Sc₄CS₂ (space group Cmmm), in the unit cell of Y₄CS₂ by r2SCAN meta-GGA → nearest-neighbor distance averaged over all atoms 2.451 Å, avg. 1NN shell distance (Sc site) 2.619 Å
WNi₃ (space group I4/mmm) by DFT (PBEsol) → single-crystal elastic constant C13 215.2 GPa, single-crystal elastic constant C33 391.5 GPa, single-crystal elastic constant C44 160.2 GPa, ħω_p (directional average) 4.254 eV, ωp (basal plane) 4.873 eV, orientationally averaged ρλ figure of merit 9.629 10⁻¹⁶ Ω m²
CsKCd2P2 (space group C2/m) by r2SCAN meta-GGA → cell parameter a 7.644 Å, unit-cell parameter b 4.416 Å, unit cell dimension c 10.75 Å, density 4.200 g cm⁻³, nearest-neighbor distance averaged over all atoms 2.931 Å, average distance between P and its 3 nearest neighbours 2.549 Å
HfTiW₄ (space group F4̄3m) by WC → electronic DOS in a window of about ±0.4 eV centered on the Fermi energy 0.488 states/eV per atom
β-V₂O₅ (space group P2₁/m), -2.4% (001) biaxial strain by DD-r2SCANH → calculated bandgap energy 3.33 eV [measured: V2O5 (phase not stated): optical gap 2.2 eV (undoped)]
AgZn₂Al (space group Pmmn), in the unit cell of CuZn₂Al by r2SCAN meta-GGA → nearest-neighbor distance averaged over all atoms 2.570 Å, avg. NN distance at the Ag site (10 neighbors) 2.638 Å
TaNb₂Mo₃ (space group Amm2) by PET-MAD-S 1.6 (machine-learned potential) → Hill-averaged shear modulus GH 66.05 GPa, VRH Young's modulus 173.4 GPa, Poisson's ratio (Hill) 0.313, longitudinal sound velocity vl (polycrystalline) 4.747 km s⁻¹, transverse elastic wave velocity in the polycrystal 2.477 km s⁻¹, Debye temperature from elastic constants 321.9 K
Ba₃LaO₄ (space group C2/m) by HISS → Debye temperature from elastic constants 327.2 K
NaAgZnSnS₄ (space group I4̄) by r2SCAN meta-GGA → cell volume per atom 23.7 Å³ per atom
CsRbTeF6 (space group P3) by SevenNet-l3i5 (machine-learned potential) → bulk modulus 19 GPa
half-Heusler LiZnAs (space group F4̄3m), uniaxial [110] strain of +2% by HSE06 hybrid DFT → calculated lowest direct bandgap 1.493 eV [measured: unstrained LiZnAs (F-43m): band gap 1.5 eV (direct)]
Cs₂CdGeS₄ (space group I4̄) by HSE06 hybrid DFT → ΔHf -0.95 eV atom⁻¹
Pd₄Te (space group P4̄2₁c) by PET-MAD-S 1.6 (machine-learned potential) → bulk modulus 137 GPa
K2InH5 (space group P4/mmm) by DFT-LDA (remark: doubtful: the gap is so narrow that the bands may be inverted) → electron effective mass 0.38 m_0
TiIrCdAl (space group F4̄3m) by r2SCAN meta-GGA → ΔHf -0.52 eV atom⁻¹
CuAl₃P₂Te₂ (space group P4̄m2) by PET-OMat-S+D3(BJ) (machine-learned potential) (remark: without LO-TO splitting) → highest optical phonon frequency at Γ 423 cm^-1